Simulation summary

Formula  Space group  Case  Functional  E(ε) − E(0) [meV atom⁻¹]  Mean in-plane stress (negative in compression) [GPa]
Li₂FeNiO₄  I4̄m2  under biaxial strain of +1.6% in the (110) plane, other dimensions fixed  SevenNet-0 (machine-learned potential)  2.855  3.071
Si₂GeO₆  C222  under biaxial strain of +2% in the (001) plane, other dimensions fixed  DFT-PBE  8.184  4.677